Computed values

## Br2I2K2Pt (space group Cmmm)
DFT-LDA results
remark: doubtful: it includes the strain energy of another functional's geometry
formation energy referenced to the P4/mmm phases of K2PtBr4 and K2PtI4: -3.232 meV/atom